Calculations on the gas-phase reaction MoOF3 + H2 → Mo(O)HF2 + HF with transition-state theory on r²SCAN-D4//PBE0-D3(BJ) (remark: not checked against measurements) yield a log10 of the rate per molecule in s⁻¹ under 100 Pa of the co-reactant (200 °C) of -6.0, a log10 of the rate per molecule in s⁻¹ under 100 Pa of the co-reactant (300 °C) of -4.3 and a log10 of the rate per molecule in s⁻¹ under 100 Pa of the co-reactant (400 °C) of -3.1.
Calculations on the gas-phase reaction Ge(Me-amd)2 + H2O → Ge(OH)(Me-amd) + HMe-amd (Me-amd: N,N'-dimethylacetamidinato) with transition-state theory on ωB97M-V//PBE0-D3(BJ) (remark: not checked against measurements; the barrier from the reactants' complex may be much higher) yield a log10 of the rate per molecule in s⁻¹ under 100 Pa of the co-reactant (200 °C) of -3.2, a log10 of the rate per molecule in s⁻¹ under 100 Pa of the co-reactant (300 °C) of -2.3 and a log10 of the rate per molecule in s⁻¹ under 100 Pa of the co-reactant (400 °C) of -1.6.
Calculations on the gas-phase reaction Ru(acac)3 + H2 → RuH(acac)2 + Hacac (acac: acetylacetonato) with transition-state theory on ωB97M(2)//PBE0-D3(BJ) (remark: not checked against measurements; the saddle lies below the separated products; oxidative addition wasn't searched) yield a log10 of the rate per molecule in s⁻¹ under 100 Pa of the co-reactant (200 °C) of -8.4, a log10 of the rate per molecule in s⁻¹ under 100 Pa of the co-reactant (300 °C) of -6.2 and a log10 of the rate per molecule in s⁻¹ under 100 Pa of the co-reactant (400 °C) of -4.7.
With transition-state theory on ωB97M-V//PBE0-D3(BJ), we obtain for the gas-phase reaction SnMe4 + H2O → SnMe3(OH) + CH4 (remark: not checked against measurements; the barrier from the reactants' complex may be much higher) a log10 of the rate per molecule in s⁻¹ under 100 Pa of the co-reactant (200 °C) of -12.3, a log10 of the rate per molecule in s⁻¹ under 100 Pa of the co-reactant (300 °C) of -9.5 and a log10 of the rate per molecule in s⁻¹ under 100 Pa of the co-reactant (400 °C) of -7.5.
Calculations on the gas-phase reaction OsCp2 + HF → OsCpF + CpH with transition-state theory on PBE0-D3(BJ) (remark: not checked against measurements; the saddle lies below the separated products; the barrier from the reactants' complex may be much higher) yield a log10 of the rate per molecule in s⁻¹ under 100 Pa of the co-reactant (200 °C) of -18.2, a log10 of the rate per molecule in s⁻¹ under 100 Pa of the co-reactant (300 °C) of -13.4 and a log10 of the rate per molecule in s⁻¹ under 100 Pa of the co-reactant (400 °C) of -10.7.
With transition-state theory on r²SCAN-D4//PBE0-D3(BJ), we obtain for the gas-phase reaction TiF4 + H2O → TiF3(OH) + HF (remark: not checked against measurements; the saddle lies below the separated products; the barrier from the reactants' complex may be much higher) a log10 of the rate per molecule in s⁻¹ under 100 Pa of the co-reactant (200 °C) of 0.5, a log10 of the rate per molecule in s⁻¹ under 100 Pa of the co-reactant (300 °C) of 1.0 and a log10 of the rate per molecule in s⁻¹ under 100 Pa of the co-reactant (400 °C) of 1.4.
Calculations on the gas-phase reaction Ca(Me-amd)2 + H2O → Ca(OH)(Me-amd) + HMe-amd (Me-amd: N,N'-dimethylacetamidinato) with transition-state theory on ωB97M-V//PBE0-D3(BJ) (remark: not checked against measurements; the saddle lies below the separated products; the reactants first form a complex; the barrier from the reactants' complex may be much higher) yield a log10 of the rate per molecule in s⁻¹ under 100 Pa of the co-reactant (200 °C) of 5.2, a log10 of the rate per molecule in s⁻¹ under 100 Pa of the co-reactant (300 °C) of 5.9 and a log10 of the rate per molecule in s⁻¹ under 100 Pa of the co-reactant (400 °C) of 6.4.
Calculations on the gas-phase reaction TiEt4 + H2S → TiEt3(SH) + C2H6 with transition-state theory on ωB97M(2)//PBE0-D3(BJ) (remark: not checked against measurements; the barrier from the reactants' complex may be much higher) yield a log10 of the rate per molecule in s⁻¹ under 100 Pa of the co-reactant (200 °C) of -2.4, a log10 of the rate per molecule in s⁻¹ under 100 Pa of the co-reactant (300 °C) of -1.7 and a log10 of the rate per molecule in s⁻¹ under 100 Pa of the co-reactant (400 °C) of -1.2.
Calculations on the gas-phase reaction ScEt3 + NH3 → ScEt2(NH2) + C2H6 with transition-state theory on r²SCAN-D4//PBE0-D3(BJ) (remark: not checked against measurements; the reactants first form a complex; the barrier from the reactants' complex may be much higher; at the collision or kT/h limit) yield a log10 of the rate per molecule in s⁻¹ under 100 Pa of the co-reactant (200 °C) of 7.0 and a log10 of the rate per molecule in s⁻¹ under 100 Pa of the co-reactant (300 °C) of 6.9.
Calculations on the gas-phase reaction Hf(OtBu)4 + NH3 → Hf(NH2)(OtBu)3 + tBuOH with transition-state theory on PBE0-D3(BJ) (remark: not checked against measurements; the saddle lies below the separated products; the barrier from the reactants' complex may be much higher) yield a log10 of the rate per molecule in s⁻¹ under 100 Pa of the co-reactant (200 °C) of -3.8, a log10 of the rate per molecule in s⁻¹ under 100 Pa of the co-reactant (300 °C) of -3.2 and a log10 of the rate per molecule in s⁻¹ under 100 Pa of the co-reactant (400 °C) of -2.8.
Calculations on the gas-phase reaction VI4 + H2O → VI3(OH) + HI with transition-state theory on CCSD(T)//PBE0-D3(BJ) (remark: not checked against measurements; the program warned about an electronic state; the barrier from the reactants' complex may be much higher) yield a log10 of the rate per molecule in s⁻¹ under 100 Pa of the co-reactant (200 °C) of -2.1, a log10 of the rate per molecule in s⁻¹ under 100 Pa of the co-reactant (300 °C) of -1.2 and a log10 of the rate per molecule in s⁻¹ under 100 Pa of the co-reactant (400 °C) of -0.5.
Calculations on the gas-phase reaction Cr(Me-amd)3 + H2O → Cr(OH)(Me-amd)2 + HMe-amd (Me-amd: N,N'-dimethylacetamidinato) with transition-state theory on PBE0-D3(BJ) (remark: not checked against measurements; the saddle lies below the separated products; a lower saddle may have been missed; the barrier from the reactants' complex may be much higher) yield a log10 of the rate per molecule in s⁻¹ under 100 Pa of the co-reactant (200 °C) of -2.1, a log10 of the rate per molecule in s⁻¹ under 100 Pa of the co-reactant (300 °C) of -1.5 and a log10 of the rate per molecule in s⁻¹ under 100 Pa of the co-reactant (400 °C) of -1.1.
Calculations on the gas-phase reaction AuMe3(PMe3) + HF → AuMe2F(PMe3) + CH4 with transition-state theory on PBE0-D3(BJ) (remark: not checked against measurements; the barrier from the reactants' complex may be much higher) yield a log10 of the rate per molecule in s⁻¹ under 100 Pa of the co-reactant (200 °C) of -3.7, a log10 of the rate per molecule in s⁻¹ under 100 Pa of the co-reactant (300 °C) of -2.6 and a log10 of the rate per molecule in s⁻¹ under 100 Pa of the co-reactant (400 °C) of -1.8.
Calculations on the gas-phase reaction Sn(NEt2)4 + H2S → Sn(NEt2)3(SH) + HNEt2 with transition-state theory on r²SCAN-D4//PBE0-D3(BJ) (remark: not checked against measurements; the reactants first form a complex; the barrier from the reactants' complex may be much higher) yield a log10 of the rate per molecule in s⁻¹ under 100 Pa of the co-reactant (200 °C) of 3.5, a log10 of the rate per molecule in s⁻¹ under 100 Pa of the co-reactant (300 °C) of 3.2 and a log10 of the rate per molecule in s⁻¹ under 100 Pa of the co-reactant (400 °C) of 3.1.
With transition-state theory on PBE0-D3(BJ), we obtain for the gas-phase reaction Al(NMe2)3 + H2S → Al(NMe2)2(SH) + HNMe2 (remark: not checked against measurements; the reactants first form a complex; the barrier from the reactants' complex may be much higher) a log10 of the rate per molecule in s⁻¹ under 100 Pa of the co-reactant (200 °C) of 5.1, a log10 of the rate per molecule in s⁻¹ under 100 Pa of the co-reactant (300 °C) of 4.7 and a log10 of the rate per molecule in s⁻¹ under 100 Pa of the co-reactant (400 °C) of 4.4.
With transition-state theory on r²SCAN-D4//PBE0-D3(BJ), we obtain for the gas-phase reaction NiCp2 + HF → NiCpF + CpH (remark: not checked against measurements; the saddle lies below the separated products; the barrier from the reactants' complex may be much higher) a log10 of the rate per molecule in s⁻¹ under 100 Pa of the co-reactant (200 °C) of -1.7, a log10 of the rate per molecule in s⁻¹ under 100 Pa of the co-reactant (300 °C) of -0.7 and a log10 of the rate per molecule in s⁻¹ under 100 Pa of the co-reactant (400 °C) of 0.0.